compound, space group, system, theory, remark, result
surface decomposition of SiBr2Cl* to SiBr2* + Cl* on the Si termination of tetragonal-phase MoSi2(112), -, -, harmonic transition-state theory on rev-vdW-DF2, this method missed its lab check on barriers; the saddle has no imaginary mode on a rigid slab, "log10 of the forward rate constant in s⁻¹ (200 °C) 10.5; log10 of the forward rate constant in s⁻¹ (300 °C) 10.9; log10 of the forward rate constant in s⁻¹ (400 °C) 11.1; log10 of the backward rate constant in s⁻¹ (300 °C, per site at unit coverages) 7.4"
single Cu adatom on S-covered Rh(111) (θ_S = 0.25 ML), -, -, transition-state theory on RPBE with PBEsol's prefactor, not checked against measurements; the added element's arrangement is assumed, rate per path of hopping in the easiest direction (25 °C) 3.2e+08 s⁻¹; rate per path of hopping in the easiest direction (100 °C) 1.8e+09 s⁻¹; rate per path of hopping in the easiest direction (250 °C) 1.2e+10 s⁻¹; rate per path of hopping in the easiest direction (400 °C) 3.5e+10 s⁻¹
amorphous InGaZnO4, -, "Ga atom (bonded to 4 O; 3.77 Å from the defect) at interstitial H (charge +1; as a hydroxyl; nearest metals Ga at 2.5 Å, Zn at 2.5 Å, Zn at 2.7 Å, Ga at 2.7 Å and Ga at 2.8 Å)", LAK on r²SCAN geometries, "such values missed their lab check; a learned potential made the glass; includes a lasting rearrangement of the glass; the sign means little, as η is near 1", quadrupole coupling C_Q of ⁷¹Ga -16.0 MHz
"dried a-SiO2 surface (strained, exposed Si, 1.4 free OH nm⁻²)", -, "band of the bend of OH bonded to Si (mixed with the Si-O stretch of OH bonded to Si; one mode per cell) at the reacting site before the step O-H* + HfCl4 → O-HfCl3* + HCl, 1.5 nm² cell", GGA-PBEsol, "not checked against measurements; one small patch, and a learned potential made the glass", "infrared intensity (per cell, field normal to the surface) 54 km/mol"
free pair of neutral strontium and mercury atoms, -, "lowest electronic state found, relative to the separate atoms", scalar-relativistic ωB97M-V, not checked against measurements, interaction energy (1.4 Å apart) 51.88 eV; interaction energy (1.5 Å apart) 36.16 eV; interaction energy (1.6 Å apart) 25.66 eV; interaction energy (1.8 Å apart) 13.63 eV; interaction energy (2 Å apart) 7.511 eV; interaction energy (2.2 Å apart) 4.330 eV
β-silicon nitride, -, "H at an interstitial site adjacent to a N monovacancy, charge -3, spin 1/2, on the N site with 3 Si at a mean 1.74 Å, about Cs symmetry, nucleus: N with 3 Si at 1.71 to 1.83 Å, 3.63 Å from the atom with the most spin, mean of 2 alike", PBEsol on HSE06 geometries, -, isotropic ¹⁴N hyperfine coupling a 33.5 MHz; axial ¹⁴N hyperfine coupling b (A∥ = a + 2b) 1.25 MHz; quadrupole coupling eQVzz/h of ¹⁴N -2.14 MHz; net spin on the atom (in its Voronoi cell) 0.044 electrons
Fe substituting for Al at the 180° domain wall on (11-20) in wurtzite AlN, -, "the armchair inversion boundary, charge 0, one defect per 107 Å² of wall", r²SCAN+rVV10, -, shortest bond of Fe (at its best place at the wall) 1.95 Å; Bader charge of Fe (at its best place at the wall) 1.53 e; magnetic moment of Fe (at its best place at the wall) 3.88 μB; shortest bond of Fe (in its preferred domain) 1.95 Å; Bader charge of Fe (in its preferred domain) 1.53 e; magnetic moment of Fe (in its preferred domain) 3.88 μB
*RuH2(PF3)2 → *RuH2(PF3) + *PF3 on the Al-terminated (100) facet of RuAl, -, -, harmonic transition-state theory on RPBE//rev-vdW-DF2, an adsorbate has partly split, "log10 of the backward rate constant in s⁻¹ (300 °C, per site at unit coverages) 0.9"
platinum silicide, "Pnma, No. 62", "isolated 1.12 nm thick (100) slab, 16 atomic layers, both faces Si-terminated and cut 0.96 Å above the next Pt layer", r²SCAN, -, relaxed interlayer spacing (layers 1 and 2 from the top) 0.826 Å; relaxed interlayer spacing (layers 2 and 3 from the top) 0.142 Å; relaxed interlayer spacing (layers 3 and 4 from the top) 0.826 Å
dissociation of adsorbed HCHO into adsorbed CH2 and O on Cu(111), -, -, r²SCAN+rVV10//rev-vdW-DF2, the same calculation in rev-vdW-DF2 missed its lab check, activation barrier from the adsorbed reactant 1.19 eV; energy of the transition state relative to the gas-phase reactant 0.59 eV
Σ33(554)[1-10] symmetric tilt GB in bcc Mo, -, -, GGA-PBEsol, the same calculation in r2SCAN missed its lab check, grain boundary energy 2.076 J/m²
interstitial H in amorphous In-Ga-Sn-Zn oxide (In:Ga:Sn:Zn = 2:1:1:2), -, "charge -1, with H bonded to Zn at 1.57 Å, Zn at 1.73 Å, and 2.30 Å from the nearest O", r²SCAN, a learned potential made the glass; this method's wavenumbers just missed their lab check, highest harmonic wavenumber of H 1932 cm-1; Bader charge of H -0.45 e
gas-phase ligand-exchange reaction InF3 + AlCl3 → InClF2 + AlCl2F, -, -, PW6B95-D3(BJ)//ωB97X-D3(BJ), not checked against measurements, reaction enthalpy at 298 K -85.8 kJ/mol
(010) 180° DW in polar Pca21-phase HfO2, -, "with the tetragonal pattern kept and the polar layers in register, strained across the polar axis by +3% along a and 0% along b", HSE06 on r²SCAN+rVV10 geometries, not checked against measurements; the step's two ends differ, barrier for the whole wall to move one step (with oxygen staying in its cation tetrahedron) 78.7 mJ/m²
2H-MoSe2, P63/mmc, "Ru on Mo's site, with the pure elements as reservoirs", HSE, a hybrid suits this metal reservoir poorly; not checked against measurements, formation energy with Fermi level in mid gap 2.04 eV; most stable charge with Fermi level in mid gap 0.00 e; formation energy with Fermi level at valence band top (charge +1) 1.59 eV; formation energy with Fermi level at valence band top (charge 0) 2.04 eV; formation energy with Fermi level at valence band top (charge -1) 3.20 eV
zinc-blende aluminum arsenide, "F-43m, No. 216", substitutional Sn impurity at the As site, G₀W₀@r²SCAN + r²SCAN relaxation energies, a charge may not be stable; not converged with the cell's size; not checked against measurements, transition level above valence band (+2/+1) 0.13 eV
an isolated pair of neutral Li and Lu atoms, -, "lowest electronic state found, relative to the separate atoms", scalar-relativistic r²SCAN, not checked against measurements, interaction energy (0.4 Å apart) 670.8 eV; interaction energy (0.45 Å apart) 480.9 eV; interaction energy (0.5 Å apart) 351.0 eV; interaction energy (0.6 Å apart) 197.8 eV; interaction energy (0.7 Å apart) 119.6 eV; interaction energy (0.8 Å apart) 75.89 eV
palladium, "Fm-3m, No. 225", "60° dislocation with Burgers vector 1/2⟨110⟩, Burgers vector 1/2⟨110⟩, line along ⟨110⟩, glide plane (111), dipole array with cores 24 Å apart", GGA-PBEsol, not checked against measurements, line energy (core and elastic parts) 0.641 eV/Å; prelogarithmic elastic factor 0.319 eV/Å; excess volume per unit length 2.5 Å³/Å
Ir(111)-(2×2) with 0.25 ML of O in fcc sites, -, "O atom (bonded to 3 Ir of the surface) of reacted N2O (split into N2 (on Ir) and O (on Ir)), coverage 0.98 per nm²", r²SCAN+rVV10, other products may be lower, bond length O-Ir (to the surface) 2.06 Å; height above the adsorbate-free surface's top heavy atom 0.2 Å
wet-etch step in which aqueous OH⁻ breaks the Ga-P bond of the GaP cluster model Ga(OH)2(H2O)-PH2, -, "no further explicit waters, etchant at 1 mol/L, hydrolysis", r²SCAN-D4/SMD//B3LYP-D4, "this method missed its lab check; the metal has fewer neighbors than in many solids, so may react far more easily than its film; the metal may hold too few waters; with so few waters the separated reactants lie too high, so the etchant seems too reactive; ωB97M-V's barriers on metals are below measured ones", "Gibbs energy barrier at 25 °C (largest rise from the reactants or any minimum reached first) 94.1 kJ/mol; log10 of the Eyring rate per bond in s⁻¹ (25 °C, 1 mol/L of etchant) -3.7"
non-crystalline SiBCN with 8 atom % H (represented by Si28B24N54C8H10), -, "one CO2 molecule, at one cell's bottleneck, in a ring of 5 Si, 4 B, 1 C and 8 N atoms, centred 1.32 Å from the nearest atom of the undisturbed glass, closest contact O to H 2.04 Å", rev-vdW-DF2 on r²SCAN+rVV10 geometries, "not checked against measurements; the glass is a bond-switching model; for the intact gas, which may also react with the glass", "barrier to permeation (highest point of the easiest path through the glass, relative to the free gas) 0.95 eV; barrier to diffusion (highest point of the easiest path through the glass, relative to the lowest site) 1.38 eV"
rutile tin dioxide, "P42/mnm, No. 136", "H at an interstitial site adjacent to a Sn monovacancy, in its lowest form at each charge", DD-r²SCAN, not checked against measurements, "relaxation volume (charge -3, Fermi level at the valence band top) 7.5 Å³; relaxation volume (charge -3, Fermi level at the conduction band bottom) -18.4 Å³; slope of the formation energy with tensile biaxial strain in the (001) plane (charge -3, Fermi level at the valence band top) -185 meV/%; slope of the formation energy with tensile strain under uniaxial stress along [100] (charge -3, Fermi level at the valence band top) -37 meV/%"
LiRhIn2, Fm-3m, r2SCAN structure, PBEsol + Boltzmann transport with a constant mean free path, not checked against measurements, "transverse orbital magnetoresistance Δρ/ρ (averaged over three axes, with field times mean free path at 100 T nm) 0.56 %; transverse orbital magnetoresistance Δρ/ρ (averaged over three axes, with field times mean free path at 1000 T nm) 16 %; longitudinal orbital magnetoresistance Δρ/ρ (averaged over three axes, with field times mean free path at 100 T nm) 0.28 %; longitudinal orbital magnetoresistance Δρ/ρ (averaged over three axes, with field times mean free path at 1000 T nm) 10 %"
clean (111) surface of platinum, -, "C atom (in C5MoO5; bonded to O and Mo, and to Pt of the surface; one of 3 alike) of the adsorbed product of the step Mo(CO)6 → Mo(CO)5* + CO*, coverage 0.94 per nm²", RPBE ΔSCF on r²SCAN+rVV10 geometries, "its lab check passed, but had no case like this; the program warned about the relaxation's electronic state; the product may have lower forms", "core-level C 1s binding energy (from the Fermi level, calibrated to one measured line) 285.33 eV"
bare tungsten(110), -, "reaction Hf(NEtMe)4 → C12H31HfN4* + H* (by C-H scission; Hf(NEtMe)4 = tetrakis(ethylmethylamido)hafnium) at a full inhibitor layer of butanethiol (bound by BuSH → C4H9* + S* + ½ H2; 2.7 per nm²), less one molecule per cell,, 1.48 nm² cell, gas at 10 Pa", transition-state theory on rev-vdW-DF2//r²SCAN+rVV10, "not checked against measurements; a product has no bond to the surface, and might desorb; with estimated vibrations", log10 of the reverse rate constant in s⁻¹ (250 °C) 11.5
CsCl-type TiRe, -, -, r²SCAN with spin–orbit coupling + Boltzmann transport, the same calculation in r2SCAN missed its lab check, "electron mean free path at 295 K, as ρλ over the phonon-limited resistivity 9.69 nm; current-weighted electron mean free path at 295 K 10.5 nm"
substitutional F at the O site in a-InGaZnO with In:Ga:Zn = 3:1:2, -, "at an O site originally bonded to Ga at 1.95 Å, In at 2.08 Å, In at 2.19 Å, In at 2.27 Å", HSE06 (relaxed in HSE06), a learned potential made the glass; not checked against measurements; one site in one model, "reaction energy of filling the O vacancy (negative if favourable) (from ½F2, charge 0 when empty and +1 when filled, Fermi level at the conduction band minimum) -3.26 eV; reaction energy of filling the O vacancy (negative if favourable) (from ½F2, charge +2 when empty and +1 when filled, Fermi level at the conduction band minimum) -4.65 eV"
O vacancy in the interfacial region of orthorhombic Hf0.5Zr0.5O2(100) on amorphous SiO2, -, "0.6 Å into the amorphous SiO2 from interface 1, total charge +1, reaction: H in the O vacancy → the vacancy + H on a nearby anion", r²SCAN, "one path at one site in one model; only H's modes are counted, with one too many at the saddle; not checked against measurements", zero-point correction to the forward barrier (with hydrogen) 0.006 eV; zero-point correction to the forward barrier (with deuterium) 0.004 eV; zero-point correction to the reverse barrier (with hydrogen) -0.056 eV; zero-point correction to the reverse barrier (with deuterium) -0.040 eV; zero-point correction to the reaction energy (with hydrogen) 0.062 eV; zero-point correction to the reaction energy (with deuterium) 0.044 eV
"Ru(0001), with a quarter layer of O in hcp hollows (2×2)", -, "surface Ru atom (bonded to 9 Ru, and to N of the adsorbate; 1.2 Å below the adsorbate-free surface's top heavy atom) beside intact adsorbed N2O, coverage 0.99 per nm²", r²SCAN+rVV10, "at best metastable, as a reacted form is lower", shortest bond length Ru-Ru 2.60 Å; longest bond length Ru-Ru 2.71 Å; bond length Ru-N (to the adsorbate) 2.04 Å
Al on Ti's site in amorphous Ti47N33O20, -, mean over sites, RPBE on r²SCAN geometries, not checked against measurements; a learned potential made the glass, substitution energy (against bulk Al and bulk Ti) 1.65 eV
gas-phase reaction BiH2(NEtMe) → BiH2 + NEtMe, -, -, PBE0-D3(BJ), not checked against measurements, bond dissociation enthalpy at 298 K 154.8 kJ/mol; reaction entropy at 298 K and 1 bar 175 J/(mol K)
otherwise H-terminated Si(111), -, "reaction SiHCl3(g) → SiCl3* + H* (dissociative adsorption) at two neighbouring top atoms (bare Si and bare Si), 1.15 nm² cell", RPBE//r²SCAN+rVV10, not checked against measurements, adsorption energy before reaction (negative if bound) 0.22 eV; reaction energy (from the separated reactants to the product) -1.76 eV